First-principles data

MoNiSi (molybdenum nickel silicide) (F-43m, no. 216), Cu_Ni, 1 in 8 by rSCAN (remark: doubtful: it includes the strain energy of another functional's geometry) => substitution energy 1.5 eV
HfSiSe (P4/nmm, no. 129), Br_Se, under -1% of biaxial strain in the (001) plane, 1 in 16 by DFT-PBEsol (remark: doubtful) => substitution energy 0.9 eV
BaSrPd4As4 (barium strontium palladium arsenide) (C2/m, no. 12), Zn_As (site 1 of 2), 1 in 12 by DFT-PBE => substitution energy 0.5 eV
TiAl3-type TaGa3, Ge_Ga (site 1 of 2), 1 in 27 by PET-OMAD-S (machine-learned potential) => substitution energy 0.5 eV
KNO3 (R3m, no. 160), Ba_K, 1 in 7 by DFT-PBEsol (remark: doubtful: it includes the strain energy of another functional's geometry) => substitution energy -1.2 eV
CdHgS2 (cadmium mercury sulfide) (P3m1, no. 156), As_S (next to 1 Cd and 3 Hg), 1 in 18 by PET-OMAD-S (machine-learned potential) => substitution energy 1.4 eV
In2GaAlSb4 (indium gallium aluminum antimonide) (P-4m2, no. 115), Si_Ga, 1 in 4 by PET-OMAD-S (machine-learned potential) => substitution energy 0.8 eV
CdS (R3m), Cu substituting for Cd, under -0.75% of biaxial strain in the (111) plane, 1 in 16 by MACE-MPA-0 (machine-learned potential) => substitution energy 0.9 eV
wurtzite AlAs, P_As, 1 in 24 by r2SCAN+D4 (remark: doubtful: it includes the strain energy of another functional's geometry) => substitution energy -0.2 eV
TaNbC2 (P4/mmm), Ti substituting for Nb, 1 in 8 by DFT-r2SCAN (remark: doubtful) => substitution energy -0.9 eV
cubic TiP2O7 (Pa-3, no. 205), As_P, 1 in 8 by MACE-MPA-0 (machine-learned potential) => substitution energy 4.1 eV
NbSSe (P-3m1, no. 164), W_Nb, 1 in 8 by DFT-r2SCAN (remark: doubtful: it includes the strain energy of another functional's geometry) => substitution energy 1.0 eV